Computed values

Formula, Symmetry, Case, Functional, Remark, Result
Si(110) with a single hydrogen atom chemisorbed on each first-layer silicon atom, -, "etch step (*Si)(*SiH)Si(OH)2 + H2O(g) + NH3(g) → (*Si)Si(OH)3 + *SiH2 + NH3(g) (H2O breaking the Si-Si chain bond, with NH3 as the proton's relay; once the site has reacted with 1 H2O), 1.25 nm² cell", r²SCAN+rVV10, not checked against measurements, combined adsorption energy E_ads of both molecules in the pre-reaction complex (negative if favourable) -1.01 eV
dissociation of adsorbed SiH2CH3 into adsorbed SiHCH3 and H on the Si/Ti-terminated Ti5Si3(0001) surface, -, -, harmonic transition-state theory on RPBE//rev-vdW-DF2, the program warned about an electronic state, "log10(kf/s⁻¹) at 200 °C 4.3; log10(kf/s⁻¹) at 300 °C 5.8; log10(kf/s⁻¹) at 400 °C 6.9; log₁₀(k_−1/s⁻¹), reverse step, per site with θ = 1 for each reacting adsorbate, T = 300 °C 1.9"
bare Pd(111), -, "ordered monolayer of the phosphonic acid C4H11O3P (R-PO(OH)2 → RPO3H* + ½ H2, R = butyl), 4.36 molecules per nm², 2 per cell", rev-vdW-DF2, this kind of calculation missed its lab check; r2SCAN+rVV10's magnetism here may be an artefact; such changes were mostly too negative, work function change upon coating -1.23 eV
Ta-on-W substitutional defect in unsupported monolayer 2H-WSe2 subjected to 2% equibiaxial compression, -, -, HSE06, "such sites, shapes and spins missed their lab check", "net spin polarization N_↑ − N_↓ in the -1 charge state 0.0 μ_B; shortest Ta–Se bond length, charge state -1 2.55 Å; atomic charge of Ta by Bader partitioning, total charge -1 1.61 e"
(10-10) surface of ruthenium carrying 1.1 F per nm² on the terrace, -, "etch step *RuO3 + *F → RuO3F(g) (the Ru is an adatom, and takes F from the terrace), 0.92 nm² cell", RPBE//r²SCAN+rVV10, not checked against measurements; its electronic state is in doubt; r2SCAN+rVV10's magnetism here may be an artefact, ETS − EIS 0.29 eV; energy barrier of the back reaction from the adsorbed products 0.09 eV
β-Ga2O3, C2/m, "Ca on Ga's site next to Li on Ga's site, charge -2, spin 1/2, on the Ga site with 4 O at a mean 1.84 Å and the Ga site with 6 O at a mean 2.00 Å, about C1 symmetry, nucleus: Ga with 4 O at 1.78 to 1.89 Å, 3.01 Å from the atom with the most spin", r²SCAN on HSE06 geometries, "the sign means little, as η is near 1", CQ(⁶⁹Ga) 24.4 MHz
bare Al(111) surface, -, "band of the antisymmetric Si-C stretch of CH3 bonded to Si (one mode per cell) at the reacting site after the step SiMe3* → SiMe2* + Me* (earlier: SiMe3(NMe2) dissociates at its bond to NMe2), 1.1 nm² cell", PBEsol, the product may have lower forms, d_avg of the bonds involved in the stretching mode 1.921 Å
gallium monoarsenide, F-43m, "interstitial Zn at the As core of the 60° perfect dislocation, Burgers vector 1/2⟨110⟩, line along ⟨110⟩, glide plane (111), core structure: glide set, with a 5/7 ring and a single period, one defect per 16.0 Å of line", r²SCAN, -, "dNN(Zn), bulk, q = +2 2.51 Å; Löwdin charge of Zn in the bulk, charge state +2 1.40 e"
amorphous In-Ga-O with In:Ga = 2:1, -, "In atom (bonded to 6 O; 3.71 Å from the defect) at interstitial H (charge -1; as H on metal; nearest metals In at 1.9 Å, In at 1.9 Å, Ga at 2.3 Å, In at 3.2 Å and Ga at 3.3 Å)", r²SCAN, "not checked against measurements; a learned potential made the glass; usually not the lowest form at this charge; without the cell's charged background, about 0.2 eV higher per unit of positive charge; with the core hole its sign may differ", initial-state ΔBE(In 1s) vs. the In mean in the defect-free film -0.31 eV; initial-state chemical shift of the In 1s XPS binding energy from the same atom's defect-free value -0.03 eV
gaseous P(NH2)2, -, name: diamidophosphorus, binary-encounter-Bethe (BEB) theory on G0W0 levels//ωB97X-D3(BJ), this method missed its lab check, maximum total electron-impact ionization cross section 9.69 Å²
reaction Al(CH3)2Cl* → Al(CH3)Cl* + CH3* on Al-terminated γ-TiAl(110) precovered with 8.8 Cl per nm², -, 1.37 nm² cell, rev-vdW-DF2, "this method missed its lab check on clean surfaces' barriers; the layer has a lower arrangement that the search missed; the barrier may be far too high, as the path may not begin at the reactant's lowest pose; the saddle has no imaginary mode on a rigid slab; the surface itself rearranges; counts from the reactant's rearranged layer; the top may be too high, as its layer is in a higher form than the reactant's; the search may have missed a lower arrangement of the layer; may include a further rebuilding of the surface; the layer is metastable; the saddle is mainly another motion than the bond's breaking; it binds differently on the clean surface", "change in transition-state energy from the clean surface, with both energies relative to the gas 2.56 eV"
4H-carborundum, P63mc, "scandium-for-silicon substitution complexed with a chlorine-for-carbon substitution, 4H polytype, charge +1, spin 1/2, on the quasi-cubic site of C and the quasi-cubic site of Si, about Cs symmetry, nucleus: Cl with 3 Si at 2.24 to 2.53 Å and 1 Sc at 2.49 Å, part of the defect, 2.53 Å from the atom with the most spin", DD-PBE0 on HSE06 geometries, -, spin-up minus spin-down electron count in the atom's Voronoi cell 0.024 electrons
amorphous Ga-Zn oxide (Ga:Zn = 1:1), -, "O atom (of a hydroxyl; neighbours Ga at 1.93 Å (which has 5 O), Zn at 2.02 Å (5 O), Zn at 2.14 Å (4 O); H at 0.983 Å; 0.98 Å from the defect) at interstitial H (charge +1; as a hydroxyl; nearest metals Zn at 2.3 Å, Ga at 2.6 Å, Ga at 2.6 Å, Zn at 2.6 Å and Zn at 2.7 Å)", LAK on r²SCAN geometries, such values missed their lab check; a learned potential made the glass, oxygen-17 quadrupolar coupling C_Q -5.67 MHz; quadrupole asymmetry parameter η 0.42
diplatinum silicide, I4/mmm, "unsupported 0.81-nm-thick nanosheet with (112) faces, made, 4 atomic layers, 300 K, current along [1-10]", PBEsol + non-self-consistent spin-orbit coupling on rescaled r²SCAN geometries, not checked against measurements, ballistic Landauer conductance per unit width at μ − EF = -0.2 eV 4.97 G₀/nm; ballistic Landauer conductance per unit width at μ − EF = -0.1 eV 5.48 G₀/nm; ballistic Landauer conductance per unit width at μ − EF = +0.1 eV 4.87 G₀/nm; ballistic Landauer conductance per unit width at μ − EF = +0.2 eV 5.27 G₀/nm
"In-Ga-Zn oxide (amorphous, 1:2:1 metal atomic ratio)", -, "Ga atom (neighbours O at 1.85, 1.92 and 1.92 Å; H at 1.53 Å; nearest metal Ga at 2.94 Å; 1.53 Å from the defect) at interstitial H (charge -1; as H on metal; nearest metals Ga at 1.5 Å, Zn at 2.3 Å, Ga at 3.1 Å, Ga at 3.2 Å and Ga at 3.2 Å)", HSE06 ΔSCF on r²SCAN geometries, "not checked against measurements; a learned potential made the glass; usually not the lowest form at this charge; without the cell's charged background, about 0.2 eV higher per unit of positive charge", ΔBE(Ga 2p) relative to the Ga mean in the defect-free film 0.25 eV
H interstitial in amorphous In-Al-Zn-O (In:Al:Zn = 3:1:2), -, "mean over sites, Fermi level at the conduction band minimum, against ½H2", DD-PBE0, "a learned potential made the glass; not checked against measurements; some of its traps are shallow in r2SCAN, and may ionise in a larger cell", energy required to form the defect in charge state -1 0.11 eV
hexagonal La2O3, P-3m1, "Zr on La's site next to interstitial O, charge +1, on the O site with 6 La at 2.73 Å, atom: Zr with 6 O at 2.08 to 2.27 Å, part of the defect", HSE06 ΔSCF on r²SCAN geometries, "such values missed their lab check, which had only other elements", Zr 3d core-level shift with respect to Zr_La in the +1 charge state -0.03 eV
amorphous SiOCN with 11 at.% H (Si40O40N18C10H14 model), -, "reaction Si-C + HBr → Si-Br + H-C of one molecule with one Si-C bond, at one 2.03 Å bond picked for a low transition state, with the attacked Si bonded to 1 O, 1 N and 2 C, and the leaving C to 4 Si at angles of 99°, 115° and 116° to the bond, in the product", r²SCAN+rVV10, the glass is a bond-switching model, net atomic charge on the attacked Si (Bader) 2.87 e; net Bader charge on the departing C -2.17 e; net Bader charge on the reacting molecule's Br -0.64 e; partial charge (Bader) on the transferred H 0.07 e
aqueous [Ni(C3H4N2)2(OH)(H2O)3]⁺, -, "octahedral, triplet, ligand bound by 2 ring N, protonated at ring N ×2; ligand, in any protonation state: imidazole", B3LYP-D4/C-PCM with no outer waters, -, shortest bond length from Ni to the ligand's ring N 2.053 Å; longest bond length from Ni to the ligand's ring N 2.060 Å; bond distance between nickel and the hydroxyl oxygen 2.029 Å; length of the shortest Ni–OH₂ bond 2.149 Å; longest Ni–OH2 bond length 2.226 Å
an O vacancy with added 2 H near the interface of SiO2 on Si(001) (model 3), -, 0.3 Å into the Si from interface 1, HSE06, one site in one model; not checked against measurements, "passivation reaction energy referenced to molecular H2 (EF at Si mid-gap, negative = exothermic) -0.42 eV"
molybdenum, Im-3m, "pair of Cl atoms, each substituting for Mo,, 108-site supercell, 2.59 Å apart, on lattice sites 2.73 Å apart, sharing no host neighbours", r²SCAN, -, relaxation volume change ΔV_rel on pairing 4.1 Å^3; max. displacement of a matrix atom 0.10 Å; q_Bader(Cl) -0.75 e; d_min(Cl-Mo) 2.31 Å; Cl off-site displacement 0.74 Å
product complex of the vapor-phase ligand redistribution ReCl5 + Zn(C2H5)2 → Re(C2H5)Cl4 + Zn(C2H5)Cl, -, triplet, ωB97X-D3(BJ), -, Zn–Cl distance (bond formed in the reaction) 2.38 Å; MBO(Zn–Cl) for the bond formed during the reaction 0.47
(001)-oriented monoclinic HfO2 on amorphous SiO2, -, O atom (bonded to 4 Hf at 1.95 to 2.36 Å; 3.0 Å from the defect's centre; 2.7 Å into the monoclinic HfO2 from the interface) at an O vacancy (charge +2; 3.5 Å into the monoclinic HfO2 from the interface) in a stack, r²SCAN ΔSCF on HSE06 geometries, atoms' shifts narrowly missed their lab check; one small model of the interface; atoms move off their sites; the defect has rebonded away from its first site, O 1s chemical shift relative to the same atom in the absence of the defect 1.28 eV
lead zirconate titanate 50/50, R3m, chromium interstitial, HSE06, a lower state may be missing; less sure for a partly filled d or f shell; the host's gap is unsure; a less sure level; this method missed its lab check, transition level ε(+1/0) measured from the VBM 3.42 eV; transition level ε(+1/0) measured down from the CBM 0.50 eV
"fluorinated anatase TiO2(001), with 4.7 terminal F per nm², after adsorbing 4.7 HF per nm²", -, "removal of one surface atom as TiF4(g), 1.28 nm² cell", HSE06//r²SCAN+rVV10, "not checked against measurements; a rebuilt layer, which a real surface needn't reach; an upper bound", "removal energy of the most easily removed site found, with surface species providing any ligands 1.71 eV"
excess Bi atom dissolved in porous OSG (SiCOH) at two methyl groups per three Si, -, mean over cells' lowest sites, PBEsol on r²SCAN geometries, not checked against measurements; the glass is a bond-switching model, transition level ε(+2/+1) measured from the VBM 0.68 eV; transition level ε(+1/0) measured from the VBM 2.61 eV; transition level ε(0/−1) measured from the VBM 4.03 eV
V_S–2F complex near the a-HfO2/monolayer WS2 interface, -, 1.5 Å into the monolayer WS2 from interface 1, HSE06+D3(BJ), one site in one model, "total spin moment in charge state +1 1 μ_B; largest Hirshfeld-projected spin on any one atom, an O atom, charge state +1 0.64 μ_B"
hydroxylated m-HfO2(001) (7.6 bridging OH nm⁻²), -, "reaction O-H* + (O)2SiCl2* → (O)3SiCl* + HCl (later ligand exchange; following O-H* + SiCl4 → O-SiCl3* + HCl and then O-H* + O-SiCl3* → (O)2SiCl2* + HCl; the grafted Si is bonded to three O of the surface), 1.06 nm² cell", r²SCAN+rVV10, this method missed its lab check on barriers; the products lie above the transition state; the saddle covers only part of the step; the saddle may be that of another motion, "Ea 1.42 eV; overall activation energy (maximum energy increase from any state to any later state, including desorption) 2.26 eV"
gaseous TiEtCl, -, name: chloro(ethyl)titanium, binary-encounter-Bethe (BEB) theory on G0W0 levels//ωB97X-D3(BJ), not checked against measurements, maximum total electron-impact ionization cross section 14.3 Å²; electron energy at which the ionization cross section peaks 70 eV
"AbC BaC-stacked HfSSe on SnS2, with HfSSe ordered Se-Hf-S from the bottom", -, "sites lettered from the bottom, anions in capitals, strained to a common lattice", HSE06-D3(BJ) on r²SCAN+rVV10 geometries, "not checked against measurements; sensitive to the layer spacing, which this method didn't relax", E − E(AbC AcB) -12.04 meV per unit cell
sapphire (aluminium oxide), -, "gallium-for-aluminum substitution complexed with a carbon-for-aluminum substitution, charge +2, spin 1/2, about C1 symmetry, nucleus: Al with 6 O at 1.86 to 2.02 Å, 2.02 Å from the atom with the most spin", PBEsol on HSE06 geometries, -, aluminum-27 nuclear quadrupole coupling eQV_zz/h 3.50 MHz; spin-up minus spin-down electron count in the atom's Voronoi cell -0.004 electrons
amorphous In-Ga-Zn oxide (In:Ga:Zn = 3:2:1), -, "O atom (bonded to 3 Ga; 2.99 Å from the defect) at an O vacancy holding one H (charge -1; as H on metal; the missing O was bonded to 2 In and 1 Ga; nearest metals Ga at 1.7 Å, In at 1.8 Å, In at 2.2 Å, Ga at 3.1 Å and Ga at 3.4 Å)", HSE06 on r²SCAN geometries, "such values missed their lab check; a learned potential made the glass; it may ionize in a larger cell; metals trap two of the electrons, and in HSE06 such forms are almost never as stable as charge +1", oxygen-17 quadrupolar coupling C_Q 5.16 MHz